Calculated properties

ZrPt2Ge3 (Pm) by r²SCAN+SOC (remark: doubtful: it includes the strain energy of another functional's geometry) => E_f -0.38 eV per atom
rhombohedral Ca₄As₂HI (No. 166) by PBEsol+D3 => E_f -1.32 eV per atom
rhombohedral AuSr₂P (No. 166) by DFT (r2SCAN) => E_f -1.04 eV per atom
trigonal PbGe₄Si (No. 156) by DFT (LDA) (remark: doubtful: it includes the strain energy of another functional's geometry) => E_f 0.16 eV per atom
monoclinic ThLi₂Rb₂O₄ (No. 12) by r²SCAN+D3(BJ)-ATM => E_f -2.52 eV per atom
trigonal SrAs₂O₆ (No. 162) by DFT (r2SCAN) => E_f -1.94 eV per atom
tetragonal AlRhNi₂ (No. 123) by DFT (PBEsol) => E_f -0.45 eV per atom
LaScP2 (R-3m) by DFT (LDA) (remark: doubtful: it includes the strain energy of another functional's geometry) => E_f -1.49 eV per atom
monoclinic AlScSi₂O₇ (No. 5) by r²SCAN+rVV10 => E_f -3.33 eV per atom
rhombohedral TaSe₂H (No. 160) by DFT (LDA) => E_f -0.84 eV per atom
Y3Ag2AuCu3In3 (Imm2) by DFT (PBEsol) => E_f -0.42 eV per atom
rhombohedral Cu₄NaP₃ (No. 166) by MACE-MPA-0 (machine-learned potential) => E_f -0.13 eV per atom
tetragonal VTi₃Zr₂C₆ (No. 123) by PET-MAD-S 1.6 (machine-learned potential) => E_f -0.88 eV per atom
VGe (P213) by DFT (LDA) (remark: doubtful: it includes the strain energy of another functional's geometry) => E_f -0.32 eV per atom
Ge6S2SeTe3 (C2/m) by DFT (PBEsol) => E_f -0.16 eV per atom
tetragonal Sn₄PbSeTe₄ (No. 107) by optB86b-vdW (remark: doubtful: it includes the strain energy of another functional's geometry) => E_f -0.34 eV per atom